DFT results

Q: What does r2SCAN give for an O atom (neighbours Ga at 1.80 Å (which has 4 O), In at 2.15 Å (5 O), In at 2.19 Å (5 O); 2.53 Å from the defect) at an O vacancy holding one H (charge +1; as H on metal; the missing O was bonded to 1 In, 2 Ga and 1 Zn; nearest metals Ga at 1.8 Å, Zn at 2.0 Å, Ga at 2.3 Å, In at 2.6 Å and In at 3.3 Å) in amorphous indium gallium zinc oxide with an atomic ratio of In:Ga:Zn = 2:1:3 (remark: not checked against measurements; a learned potential made the glass; without the cell's charged background, about 0.2 eV higher per unit of positive charge; with the core hole its sign may differ)?
A: The initial-state contribution to the O 1s binding energy shift from the average over O atoms in the defect-free film is -0.27 eV and the initial-state O 1s core-level binding energy shift relative to the same atom in the defect-free structure is 0.35 eV.

Q: What does transition-state theory on r²SCAN+rVV10 give for the reaction Hf(NO3)4 → Hf(NO3)4* (between the inhibitors) at a full inhibitor layer of acetylacetone (enol) (bound by Hacac → C5H7O2* + ½ H2; 2.5 per nm²) on clean Ru(0001) surface (1.57 nm² cell, gas at 10 Pa) (remark: not checked against measurements; from a constrained structure, not a true saddle; the adsorbed precursor is ionized, so this holds only at about one per cell; the inhibitors move aside, over an unknown barrier; the top may be a constrained point on the way into the layer; with estimated vibrations)?
A: The log10 of the pre-exponential factor for the reaction from the adsorbed state in s⁻¹ at 250 °C is 12.1 and the log10 of the rate constant from the adsorbed state in s⁻¹ at 250 °C is 5.3.

Task: estimate the PBEsol on r²SCAN+rVV10 geometries result for an unsupported 6-cation-layer (001) slab cleaved from ferroelectric o-Hf0.5Zr0.5O2 (Pca21) (polar axis c, Hf and Zr in alternate planes, 1×2 cell, with 2 × (OH⁻ added on the positive face and H⁺ added on the negative face), doped with 1 Sr for Hf and 1 O vacancy per 53 Å² cell, dopants in the outermost cation layer at the polarization's negative face) (remark: not checked against measurements).
Answer: energy to dissolve NaCl-structure SrO in the host and precipitate monoclinic HfO2 -1.535 eV per Sr

Task: estimate the r2SCAN result for tetragonal ZrO2 [P4_2/nmc] (tetragonal structure, in shear on (010) along [001], other stresses relaxed).
Answer: shear force per unit deformed area at 5.7% shear strain 0.81 GPa, shear force per unit deformed area at 6.1% shear strain 0.78 GPa and shear force per unit deformed area at 7% shear strain 0.55 GPa

Q: What does HSE06+D3(BJ)//r²SCAN+rVV10 give for In_6 cluster on Si(100)-(2×1) with H on both dimer atoms, one apiece (unreacted with the surface) (remark: the same calculation in r2SCAN+rVV10 missed its lab check; a larger cell may hold a lower, longer shape; rests on an intact structure that is metastable against reacting with the surface; the program warned about an electronic state; the flat form isn't level)?
A: The energy of the heaped or upright form less the flat-lying form is -0.74 eV.

Task: estimate the r²SCAN-D4//ωB97X-D3(BJ) result for the gas-phase dissociative ionization e⁻ + ZnCl(OtBu) → Zn(OtBu) + Cl⁺ + 2 e⁻ (remark: not checked against measurements).
Answer: Eth (thermochemical, 0 K) 17.48 eV

Q: What does HSE06 give for the Pd interstitial (Pd_{i}) in beta-Si3N4?
A: The nearest-neighbor Pd-N distance (charge state +2) is 2.40 Å, the nearest-neighbor Pd-N distance (charge state +1) is 2.40 Å, the nearest-neighbor Pd-N distance (charge state 0) is 2.42 Å and the nearest-neighbor Pd-Si distance (charge state -2) is 2.39 Å.

Task: estimate the HISS result for interstitial H in amorphous InGaZnO4 (mean over sites, Fermi level at the conduction band minimum, against ½H2) (remark: a learned potential made the glass; not checked against measurements).
Answer: defect formation energy E^f[X^q] for q = +1 -0.37 eV and q = -1 formation energy (hydride-only data for q = -1) 0.75 eV

Q: What does transition-state theory on r²SCAN+rVV10 give for the reaction [C2H5O]* + HfCl4 → Cl* + [C2H5O]HfCl3 at a full inhibitor layer of ethanol (bound by EtOH + OH* → C2H5O* + H2O; 5.9 per nm²), less one molecule per cell, on a-HfO2 with a surface OH coverage of 6.7 per nm² (1.19 nm² cell, gas at 10 Pa) (remark: not checked against measurements; from a constrained structure, not a true saddle; in the adsorbed product the ligand only bridges to the surface; one patch of a glass that a learned potential made; the separated products may be too high; the top may be a constrained point on the way into the layer; with estimated vibrations)?
A: The log10 of the net rate per site in s⁻¹ at 150 °C, for this reaction in the absence of competing ones is 3.5, the log10 of the net rate per site in s⁻¹ at 250 °C, for this reaction in the absence of competing ones is 2.8 and the log10 of the net rate per site in s⁻¹ at 350 °C, for this reaction in the absence of competing ones is 2.3.

Q: What does r²SCAN+rVV10 give for wurtzite AlN containing 33.3 at.% indium relative to total cations ((0001) film at 0% biaxial strain, one quasi-random Al32In16N48 cell) (remark: not checked against measurements)?
A: The open-circuit longitudinal sound velocity along the c axis is 8.47 km/s.

Q: What does scalar-relativistic LDA give for the O + W system (two neutral atoms in free space) (lowest electronic state found, classical scattering by the repulsive part of the potential, by centre-of-mass energy) (remark: not checked against measurements)?
A: The momentum-transfer cross section at 100 eV is 2.68 Å², the momentum-transfer cross section at 300 eV is 1.71 Å², the momentum-transfer cross section at 1000 eV is 0.911 Å² and the momentum-transfer cross section at 3000 eV is 0.445 Å².

Q: What does r²SCAN+rVV10 give for tricarbonyl(trimethylenemethane)ruthenium adsorbed on a full inhibitor layer of bis(dimethylamino)dimethylsilane (bound by SiMe2(NMe2)2 → SiC4H12N* + C2H6N*; 1.1 per nm²) on TiN(100) (clean surface) (1.78 nm² cell) (remark: its electronic state is in doubt)?
A: The minimum O(molecule)–Ti(surface) distance is 2.33 Å, the vertical distance of the precursor's Ru above the undisturbed layer's highest heavy atom is 2.1 Å and the Bader net charge of the adsorbate is -0.13 e.

Task: estimate the a collision-limit estimate on ωB97M-V//PBE0-D3(BJ) result for the gas-phase reaction CrF3 → CrF2 + F (remark: not checked against measurements).
Answer: maximum possible log10 k∞ at 200 °C, k∞ in s⁻¹ -31.8, maximum possible log10 k∞ at 300 °C, k∞ in s⁻¹ -23.3 and maximum possible log10 k∞ at 400 °C, k∞ in s⁻¹ -17.3

Q: What does HSE06 give for a N atom occupying an O lattice site (N_{O}) in tetragonal rutile SnO2 (charge +3, spin 1, about C1 symmetry, nucleus: O with 3 Sn at 2.06 to 2.15 Å, 2.7 Å from the atom with the most spin) (remark: this charge is never the stable one)?
A: The ¹⁷O principal hyperfine coupling constant (smallest in magnitude) is -4.20 MHz, the principal component of A(¹⁷O) with the second-largest magnitude is -4.55 MHz, the largest-magnitude principal value of the ¹⁷O hyperfine tensor is -17.6 MHz and the core-polarisation term of the isotropic ¹⁷O HFCC is 3.62 MHz.

Task: estimate the scalar-relativistic r²SCAN result for the S + Br system (two neutral atoms in free space) (lowest electronic state found, positive if the Br end is positive).
Answer: μ at 0.2 Å separation -0.56 D, μ at 0.25 Å separation -2.55 D, μ at 0.3 Å separation -3.63 D, μ at 0.35 Å separation -1.98 D, μ at 0.4 Å separation -1.97 D and μ at 0.45 Å separation -0.43 D

Q: What does r²SCAN-D4//ωB97X-D3(BJ) give for an intermediate of the gas-phase ligand exchange TiF4 + AlCl3 → TiClF3 + AlCl2F (singlet, with both the old and the new bonds) (remark: not checked against measurements)?
A: The relative enthalpy ΔH at 298 K (isolated reactants taken as zero) is -83.5 kJ/mol.

Task: estimate the DD-r²SCAN result for a N-site vacancy (V_{N}) in GaN (net spin 1 μB at charge +2 and 0 μB at charge +1) (remark: one charge is never the lowest (negative U); such values missed their lab check).
Answer: Franck–Condon shift dFC in charge state +2, from the geometry of charge state +1 0.84 eV, Huang–Rhys S of the final charge state +2 after a vertical transition at the geometry of charge state +1 34, effective phonon energy ħΩ in charge state +2, along the +2/+1 configuration coordinate 22 meV, Franck–Condon shift dFC in charge state +1, from the geometry of charge state +2 0.94 eV, Huang–Rhys S of the final charge state +1 after a vertical transition at the geometry of charge state +2 34 and effective phonon energy ħΩ in charge state +1, along the +2/+1 configuration coordinate 24 meV

Task: estimate the r2SCAN result for orthorhombic Ni3Zr2Si4 [Cmce] (r2SCAN structure, axes a < c < b).
Answer: product of bulk resistivity and electron mean free path for current along a, with constant mean free path 14.9 ×10⁻¹⁶ Ω m², b-axis ρ₀λ figure of merit in the constant-mean-free-path approximation 37.2 ×10⁻¹⁶ Ω m², product of bulk resistivity and electron mean free path for current along c, with constant mean free path 19.6 ×10⁻¹⁶ Ω m² and ρ0λ from the directionally averaged conductivity in the constant-mean-free-path approximation 20.7 ×10⁻¹⁶ Ω m²

Task: estimate the PBEsol result for Si at the Σ17 [001] (530) STGB in Mo (bcc) (1.15 solute atoms per nm²) (remark: the same calculation in r2SCAN missed its lab check).
Answer: segregation energy at the most stable site, relative to the most stable site in bulk Mo (negative = bound) -0.51 eV

Q: What does LAK on r²SCAN geometries give for an O atom (bonded to 2 In and 1 Ga; 3.59 Å from the defect) at interstitial H (charge +1; as a hydroxyl; nearest metals Ga at 2.4 Å, Zn at 2.6 Å, In at 2.7 Å, Ga at 2.8 Å and In at 2.9 Å) in amorphous In-Ga-Zn oxide (In:Ga:Zn = 2:2:1) (remark: such values missed their lab check; a learned potential made the glass)?
A: The C_Q (e²qQ/h) of ¹⁷O is 4.61 MHz.

Q: What does r²SCAN + Boltzmann transport give for Al-terminated CsCl-type NiAl(111) roughened by a half-monolayer strip of its own atoms between two straight steps (steps about 14.0 Å apart, 114 Å² surface cell) (remark: this method missed its lab check on pure metals)?
A: The fraction of drift momentum lost in surface scattering, 1 - p (0 if specular) is 0.787, the resistivity size-effect coefficient per surface, Δρ × t, thick-film limit, average over current directions is 12.43 μΩ cm nm, the thick-film resistivity increase times thickness per surface for current along [10-1], parallel to the steps is 10.35 μΩ cm nm and the surface-induced resistivity increment times thickness, Δρs·d, per surface (thick film, transport along [1-21], perpendicular to the steps) is 14.53 μΩ cm nm.

Q: What does r²SCAN+rVV10 give for the reaction O-H* + Ru(chd)(CO)3 → O-Ru(CO)3(chd·H)* (Ru(chd)(CO)3 = tricarbonyl(1,3-cyclohexadiene)ruthenium) at a full inhibitor layer of butylphosphonic acid (bound by BuPO3H2 + OH* → PC4H10O3* + H2O; 3.4 per nm²), less one molecule per cell, on a-SiO2 with a surface OH coverage of 4.1 per nm² (1.45 nm² cell) (remark: one patch of a glass that a learned potential made; the slab has a lower form)?
A: The Bader charge on the reacting O atom in the transition state is -1.50 e, the Bader charge on the reacting H atom in the transition state is 0.33 e, the Bader charge on the reacting Ru atom in the transition state is 0.97 e and the Bader charge on the reacting C atom in the transition state is -0.23 e.

Q: What does HSE06 give for Cd on Al's site in InAl7N8 [Cm] (an ordered alloy, on the 2a site with 4 N neighbours at a mean 1.91 Å) (remark: not checked against measurements)?
A: The emission linewidth at 300 K for electron capture by the 0 charge state is 0.46 eV.

Q: What does r2SCAN give for 3C-SiC (F-43m) containing 1.5×10²¹ cm⁻³ of substitutional Sb_C (3.12% of the C sublattice) (periodic array of neutral dopants, at the undoped r2SCAN lattice, no spin-orbit coupling) (remark: not checked against measurements)?
A: The EF − EC (undoped host with the same number of electrons in jellium) is 0.644 eV.